Computed values

Fr4 Se4 U1 (space group I-42m); r2SCAN+rVV10 shifted to the HSE06 gap; refractive index perpendicular to the c axis at 589 nm 1.97; refractive index along the c axis at 589 nm 1.98
F9 Sb1 Sn3 (space group Pbcm); r2SCAN shifted to the HSE06 gap; refractive index at 589 nm for light polarized along a 1.78; RI at 589 nm (along b) 1.82; refractive index along the c axis at 589 nm 1.87